rev-vdW-DF2 with spin-orbit coupling run on MoS2/WS2/MoS2 trilayer with AbA CaC AbA stacking, sites labeled bottom to top, uppercase for anions and lowercase for cations, strained to the same lattice parameter (remark: not checked against measurements) finished: layer-resolved CBM weight (layer 2, numbered bottom to top) = 43 %, layer-resolved CBM weight (layer 3, numbered bottom to top) = 29 %
r²SCAN run on initially bare Si(100), with buckled dimers (p(2×2)), then modified (added HCl: 5.1 per nm²), recoil ejection of Cl from the surface, kick along the outward normal to the Cl atom, which has 1 Cl-Si bond to the surface and is outermost, 1.18 nm² cell at 0 K (remark: on a coarse k-mesh that may miss the band edges) finished: calculated energy gap of the slab prior to the recoil event = 1.68 eV